1. VW2B4 (space group No. 71): r2SCAN formation energy from the elements -0.53 eV/atom